At the MACE-MPA-0 (machine-learned potential) level, ordered GaSb0.5As0.5 in Pmm2, orthorhombic (biaxially strained by -1% in the (001) plane) shows an E_strain of 1.140 meV per atom and an average in-plane normal stress (+ tensile, − compressive) of -0.696 GPa. According to MACE-MPA-0 (machine-learned potential), Pt3Al3BC in Amm2, orthorhombic (remark: doubtful: it relaxed to a cell whose proportions differ from the given one's by over 8%) has a heat of formation of 0.11 eV atom⁻¹. At the vdW-DF2 level, scheelite-type SrMoO4 in I41/a (+3% uniaxial strain along [001], other dimensions held) shows a theoretical direct gap Eg,dir of 3.577 eV. At the DFT (PBE) level, palladium nickel silicide (PdNiSi) in P3m1, trigonal shows a ρλ figure of merit for c-axis transport of 11.00 10⁻¹⁶ Ω m². According to PET-OMat-S (machine-learned potential), La2FeAlO6 in P4/mmm (at 5 GPa) has an average volume per atom of 11.0 Å^3/atom. According to DFT (PBEsol), niobium tungsten molybdenum carbide (NbW4MoC6) in P-6m2, hexagonal (biaxially strained by -3% in the (0001) plane) has an average volume per atom of 9.9 Å^3/atom. According to MACE-MPA-0 (machine-learned potential), SZO in Imma, orthorhombic has a relative energy vs. the Cmcm polymorph of -3.04 meV per atom. At the DFT-LDA level, lead cadmium fluoride (PbCd2F6) in I4/mmm, tetragonal shows a theoretical band-gap energy of 2.37 eV. According to WC, Al3PAs2 in Imm2, orthorhombic (remark: doubtful) has an electron band mass of 0.31 m_0. According to DFT (PBE), ScTaO4 in Cmc21 (+1.6% biaxial strain in the (100) plane) has an E_strain of 3.715 meV per atom and an average in-plane normal stress (+ tensile, − compressive) of 3.188 GPa. At the DFT (PBE) level, cobalt nickel oxide (CoNi3O4) in Cmmm, orthorhombic (+3% uniaxial strain parallel to [001]) shows an average volume per atom of 9.6 Å^3/atom. At the WC level, SnGeSiN4 in Cm, monoclinic shows an electron band mass of 0.28 m_0. At the DFT (PBEsol) level, the Mn-Fe-Co compound MnFeCo2 in P4mm, tetragonal (+0.5% uniaxial strain parallel to [100]) (remark: doubtful) shows an electronic density of states near the Fermi level (within about 0.2 eV) of 1.488 states/eV per atom, a mean Fermi velocity ⟨vF⟩ of 2.591 10⁵ m/s, a spin polarization P close to the Fermi level of -16.60 %, a maximum atom-resolved spin moment of 1.582 μ_B, an E_strain of 0.284 meV per atom and a uniaxial stress (+ tensile, − compressive) of 1.474 GPa. At the rev-vdW-DF2 level, Al2B2N3P in Pmm2, orthorhombic (1 GPa) shows a unit cell dimension a of 3.003 Å, a length of lattice vector b of 6.078 Å, a c-axis lattice parameter of 5.343 Å, a ρ of 2.530 g cm⁻³, an average nearest-neighbor distance ⟨dNN⟩ of 1.605 Å and a minimum first-shell distance around Al of 1.720 Å. At the PBE+D3 level, Cu2GaAlO4 in P2/m (at 2.5 GPa) (remark: doubtful) shows a harmonic average of the effective mass of holes over crystal directions of 1.092 m_0. According to GW (G0W0 from PBE), ScNaF4 in R-3m has a theoretical band-gap energy of 10.58 eV. According to DFT (PBE), samarium nickel selenide (Sm2NiSe4) in Fd-3m, cubic has a unit cell dimension a of 11.55 Å. According to MACE-MPA-0 (machine-learned potential), Hf2V2CN3 in C2/m, monoclinic has an average volume per atom of 10.6 Å^3/atom. At the PET-MAD-S 1.6 (machine-learned potential) level, YInN2 in P4/nmm shows an average volume per atom of 13.7 Å^3/atom. According to PET-OMat-S (machine-learned potential), cesium cobalt sulfide (Cs2CoS2) in Ibam, orthorhombic has a heat of formation of -0.78 eV atom⁻¹. According to DFT (PBE), lithium metatitanate in C2/c, monoclinic (keeping the Li2ZrO3 lattice) has an electron band mass of 1.27 m_0. According to DFT (PBE), nickel cobalt oxide (NiCoO2) in R-3m, rhombohedral has an average volume per atom of 9.7 Å^3/atom. According to DFT (PBE), Sn3STe2 in P-3m1, trigonal (+2% uniaxial strain parallel to [0001]) (remark: without LO-TO splitting) has a highest optical phonon frequency at Γ of 170 cm-1. At the rev-vdW-DF2 level, B6N5Sb in P-62m, hexagonal shows a heat of formation of -0.39 eV atom⁻¹. According to r2SCAN meta-GGA, the Ag-In compound AgIn in Imma, orthorhombic (remark: doubtful) has a total energy with respect to the R-3m-ordered phase of -5.705 meV per atom. At the DFT (PBEsol) level, lithium calcium nitride (Li4CaN2) in I41/amd, tetragonal shows an average volume per atom of 12.6 Å^3/atom. At the SevenNet-0 (machine-learned potential) level, strontium calcium tantalum oxide (SrCaTa2O6) in P4/mmm, tetragonal shows a Voigt–Reuss–Hill shear modulus of 59.01 GPa, a modulus of elasticity (Hill average) of 159.6 GPa, an elastic tensor component C11 of 351.6 GPa, an elastic tensor component C12 of 96.20 GPa, an elastic tensor component C13 of 93.76 GPa and an elastic tensor component C33 of 350.1 GPa. At the DFT (PBE) level, tungsten titanium silicide (WTi3Si4) in Pmm2, orthorhombic shows an average volume per atom of 14.9 Å^3/atom. According to DFT (PBEsol), Zn2SnGeO6 in R3, rhombohedral (biaxially strained by +1.6% in the (10-10) plane) has an electron band mass of 0.19 m_0. According to HSE06 hybrid DFT, ordered Cd0.5Zn0.5S in P-3m1, trigonal has a theoretical direct gap Eg,dir of 2.534 eV. At the DFT (PBEsol) level, Mg3GaN in Pm-3m shows a heat of formation of -0.41 eV atom⁻¹. At the DFT (PBE) level, the Hf-Ta-Fe compound Hf3TaFe8 in P3m1, trigonal shows a magnetic moment per atom of 0.99 μ_B/atom.